Formula & Case & Theory & Remark & Most stable defect charge state with the Fermi energy at the valence-band maximum of GaN [e] & Equilibrium charge state with EF at the conduction band edge of GaN [e] \\
\hline
V_N–H complex near the SiO2/polar GaN interface & 3.9 Å into the GaN from interface 1, the Ga face, (0001), of GaN against SiO2 & r2SCAN & one site in one model; shallow levels aren't counted; the passivant doesn't stay bonded at the defect & 2 & 0.00 \\